Simulation summary

Compound; Symmetry; Case; Theory; Remark; Result
orthorhombic Ba2ZrTiO6; #25; at 2 gigapascals; DFT-PBEsol; -; "lattice constant a 4.087 Å; lattice constant b 8.081 Å; lattice constant c 4.138 Å; density 6.193 g/cm³; mean distance to the nearest neighbour 2.134 Å; shortest distance from Ti to its first shell of neighbours 1.829 Å"
ZrTiV2N4; P2/m; -2.4% biaxial strain in the (001) plane; DFT (r2SCAN); doubtful; "lattice constant a 5.055 Å; lattice constant b 2.966 Å; lattice constant c 5.343 Å; density 6.512 g/cm³; mean distance to the nearest neighbour 2.083 Å; shortest distance from Zr to its first shell of neighbours 2.184 Å"
cubic K2LiMnF6; #225; -; DFT-PBEsol; -; "lattice constant a 7.969 Å; density 3.334 g/cm³; mean distance to the nearest neighbour 2.122 Å"
tetragonal Fe6PtGe; #123; under uniaxial strain of -1.6% in the [001] direction; DFT-PBE; -; "lattice constant a 3.792 Å; lattice constant c 6.922 Å; density 10.06 g/cm³; mean distance to the nearest neighbour 2.548 Å; shortest distance from Fe to its first shell of neighbours 2.528 Å; longest distance from Fe to its first shell of neighbours 2.681 Å"
GeSiO4; P-3m1; at 4 GPa; DFT-PBE; -; "lattice constant a 5.381 Å; lattice constant c 8.909 Å; density 2.449 g/cm³; mean distance to the nearest neighbour 1.645 Å; shortest distance from Si to its first shell of neighbours 1.604 Å; longest distance from Si to its first shell of neighbours 1.627 Å"
HfCo6Ge6; P6/mmm; -1.6% uniaxial strain along [1-100]; DFT-PBE; -; "lattice constant a 5.002 Å; lattice constant c 7.807 Å; density 9.405 g/cm³; mean distance to the nearest neighbour 2.455 Å; shortest distance from Co to its first shell of neighbours 2.419 Å; longest distance from Co to its first shell of neighbours 2.635 Å"
WMo3O12; Pm; -0.75% uniaxial strain along [100]; rVV10; -; "lattice constant a 3.877 Å; lattice constant b 3.736 Å; lattice constant c 14.20 Å; density 5.357 g/cm³; mean distance to the nearest neighbour 1.785 Å; shortest distance from Mo to its first shell of neighbours 1.688 Å"
K2ClBr; P4/mmm; at 3 GPa; DFT-PBE; -; "lattice constant a 4.415 Å; lattice constant c 6.244 Å; density 2.641 g/cm³; mean distance to the nearest neighbour 3.122 Å; shortest distance from Br to its first shell of neighbours 3.122 Å; longest distance from Br to its first shell of neighbours 3.122 Å"
rhombohedral Na2NiSe2O6; #166; -; PBE+U; -; "lattice constant a 5.496 Å; lattice constant c 17.16 Å"
monoclinic Hf3ZrTi4Si8; #6; -; DFT-PBEsol; -; "lattice constant a 6.689 Å; lattice constant b 3.692 Å; lattice constant c 10.18 Å; density 6.888 g/cm³; mean distance to the nearest neighbour 2.516 Å; β of the conventional cell 90.04 °"
Ni22InB6; F-43m; -; DFT-PBE; -; lattice constant a 10.49 Å
tetragonal ScInN2; #123; at 3 gigapascals; DFT-PBE; -; "lattice constant a 3.238 Å; lattice constant c 4.631 Å; density 6.421 g/cm³; mean distance to the nearest neighbour 2.290 Å; shortest distance from In to its first shell of neighbours 2.290 Å; longest distance from In to its first shell of neighbours 2.316 Å"
orthorhombic AsSI; #62; under biaxial strain of +1% in the (001) plane; r2SCAN+D3(BJ); -; "lattice constant a 8.592 Å; lattice constant b 3.897 Å; lattice constant c 9.967 Å; density 4.654 g/cm³; mean distance to the nearest neighbour 2.483 Å; shortest distance from As to its first shell of neighbours 2.260 Å"
orthorhombic PtNiSi; #38; -; DFT-PBEsol; -; "lattice constant a 3.392 Å; lattice constant b 11.04 Å; lattice constant c 6.175 Å; density 12.14 g/cm³; mean distance to the nearest neighbour 2.334 Å"
tetragonal InBSb2; #115; under uniaxial strain of -1.5% in the [001] direction; DFT (r2SCAN); -; "lattice constant a 4.116 Å; lattice constant c 6.098 Å; density 5.934 g/cm³; mean distance to the nearest neighbour 2.483 Å; shortest distance from B to its first shell of neighbours 2.393 Å; longest distance from B to its first shell of neighbours 2.393 Å"
rhombohedral Mo2S3Se; #160; -; PBE+D3(BJ); -; "lattice constant a 3.184 Å; lattice constant c 36.46 Å; density 5.714 g/cm³; mean distance to the nearest neighbour 2.422 Å"